DFT results

amorphous In-Ga-Zn oxide (In:Ga:Zn = 1:3:6), Zn atom (bonded to 4 O at 1.96 to 2.04 Å), defect-free, quenched sample 7 | DFT-r2SCAN (remark: such values missed their lab check; a learned potential made the glass) | ⁶⁷Zn C_Q: -15.7 MHz | asymmetry parameter of the nuclear quadrupole interaction: 0.83
a-Ga-Zn-O (cation ratio Ga:Zn = 1:2), Zn atom (bonded to 5 O; to 4 O without the defect; 2.42 Å from the defect) at interstitial H (charge -1; as a hydroxyl; nearest metals Zn at 2.2 Å, Zn at 2.4 Å, Zn at 2.4 Å, Zn at 2.5 Å and Zn at 2.6 Å) | LAK on r²SCAN geometries (remark: such values missed their lab check; a learned potential made the glass; metals trap two of the electrons, and in HSE06 such forms are almost never as stable as charge +1; includes a lasting rearrangement of the glass) | ⁶⁷Zn C_Q: 16.7 MHz